DFT results

r²SCAN+rVV10 run on ScBi3As4 (P3m1) finished: cell volume per atom = 26 Å^3/atom
r²SCAN+rVV10 run on Rh4(CO2)(CO3)4 (P4/nmm), spin polarization neglected finished: cell volume per atom = 13 Å^3/atom
r2SCAN run on HfMo3O6 (C2/m) finished: crystal density = 7.62 g/cm³, energy above the convex hull of competing phases = 159 meV/atom, cohesion energy = 6.28 eV/atom
r2SCAN run on Nb2V4O9 (Cc), (13-4) slab finished: specific surface energy = 1.4 J/m²